hexagonal SrCu3Si2 (P63/mmc), (10-10) facet, 3.5 Å film by HSE06 (remark: doubtful: it includes the strain energy of another functional's geometry) => surface energy 1.00 J m-2
tetragonal W4Mo5 (I4/mmm), (110) facet, 6.7 Å film by r²SCAN+SOC => surface energy 3.28 J m-2
monoclinic Hf2CoNi6 (C2/m), (001) facet, 11.9 Å film by HISS (remark: doubtful: it includes the strain energy of another functional's geometry) => surface energy 2.52 J m-2
rhombohedral MgLaSc2Pd4 (R-3m), (11-20) facet, 4.6 Å film by PBEsol => surface energy 1.15 J m-2
orthorhombic HfMoGe (Pnma), (001) facet, 4.1 Å film by BEEF-vdW (remark: doubtful: it includes the strain energy of another functional's geometry) => surface energy 2.20 J m-2
tetragonal TaRh8 (I4/mmm), (100) facet, 8.1 Å film by r²SCAN => surface energy 2.58 J m-2
rhombohedral SrAu2Cu (R-3m), (10-10) facet, 6.4 Å film by HSE06 (remark: doubtful: it includes the strain energy of another functional's geometry) => surface energy 0.88 J m-2
trigonal Ba6NiCu (P-31c), (10-10) facet, 13.2 Å film by BLYP (remark: doubtful: it includes the strain energy of another functional's geometry) => surface energy 0.37 J m-2
rhombohedral Co2Se3 (cobalt(III) selenide) (R-3c), (0001) facet, 5.2 Å film by SevenNet-0 (machine-learned potential) => surface energy 0.46 J m-2
RuPt4Pd3 (I4/mmm), (100) surface, 5.8 Å film by r²SCAN => surface energy 2.12 J m-2
monoclinic Pd3InSn (C2/m), (100) facet, 14.6 Å film by HSE06 (remark: doubtful: it includes the strain energy of another functional's geometry) => surface energy 0.89 J m-2
tetragonal Fe2RhAu (I4/mmm), (100) facet, 3.8 Å film by MS-B86bl (remark: doubtful: it includes the strain energy of another functional's geometry) => surface energy 1.96 J m-2
monoclinic Ba2Sr3Ca4 (C2/m), (001) facet, 8.6 Å film by vdW-DF3-opt1 (remark: doubtful: it includes the strain energy of another functional's geometry) => surface energy 0.45 J m-2
Y2Ti2O5S2 (I4/mmm), (101) surface, 11.1 Å film by r²SCAN => surface energy 1.06 J m-2
monoclinic PbCdOCl2 (P21/c), (010) facet, 18.1 Å film by r²SCAN => surface energy 0.22 J m-2
hexagonal La3IrNi2Zn3 (P-62m), (10-10) facet, 12.3 Å film by r²SCAN => surface energy 1.13 J m-2
trigonal Zr3RuZn2 (P-3m1), (10-10) facet, 12.0 Å film by PBEsol => surface energy 1.83 J m-2
tetragonal TiVC (I41md), (110) facet, 4.3 Å film by PBEsol => surface energy 2.22 J m-2
Heusler Ni2MnSn (Fm-3m), (110) facet, 4.2 Å film by r²SCAN (remark: doubtful: it includes the strain energy of another functional's geometry) => surface energy 1.30 J m-2
YCoGe2 (Cmcm), (100) surface, 8.2 Å film by r²SCAN+rVV10 => surface energy 1.66 J m-2
monoclinic ordered AlP0.8As0.2 (Cm), (010) facet, 3.9 Å film by MACE-MPA-0 (machine-learned potential) => surface energy 0.72 J m-2
monoclinic NaO2Cl (C2/c), (100) facet, 11.6 Å film by HSE12 (remark: doubtful: it includes the strain energy of another functional's geometry) => surface energy 0.15 J m-2
trigonal Ta2Nb2CN3 (P-3m1), (11-20) facet, 6.1 Å film by optB88-vdW (remark: doubtful: it includes the strain energy of another functional's geometry) => surface energy 2.75 J m-2
monoclinic MgAg5Ga6 (C2/m), (010) facet, 4.4 Å film by r²SCAN => surface energy 0.88 J m-2